Simulation summary

crystal  symmetry  case  functional  theoretical bandgap energy [eV]
Mg-La-Y compound MgLa$_3$Y$_2$  P4/mmm, tetragonal  -0.75% strain applied along the [110] axis  OFR2  0.00
Ir3Mg  Cmmm  on the lattice of Ir3Zn  HSE12  0.00
hafnium ruthenium iodide (HfRuI$_6$)  P$\bar{3}$1m, trigonal  -  HSE06+D3  2.38
ordered GaAs$_{0.4}$Sb$_{0.6}$  I$\bar{4}$m2, tetragonal  -  HISS+SOC  0.88